compound & symmetry & system & method & calculated electronic band gap [eV] & lab value \\
\hline
YScZnIn & P4/nmm & - & HSE06 & 0.0 & - \\
ordered Cs1.5K0.5AgAs & Pm & constrained to the Cs3KAg2P2 lattice & DD-r2SCANH & 2.0 & - \\
HfGe2 (hafnium digermanide) & I4/mmm & - & M06-SX & 0.0 & HfGe2 (Cmcm): band gap 0 eV (a metal, no gap) \\
In5GaP2As4 & P4mm & under an applied pressure of 3 GPa & r²SCAN & 0.0 & - \\
Y2LuScS6 & C2/m & - & B3LYP & 1.9 & - \\
Ru7Pt & Fmm2 & under uniaxial strain of +1% in the [010] direction & PBEsol & 0.0 & - \\
AlGaSSe2 & P1 & - & HSE06 & 3.0 & - \\
ReRu2Sb & I4/mmm & - & HISS & 0.0 & - \\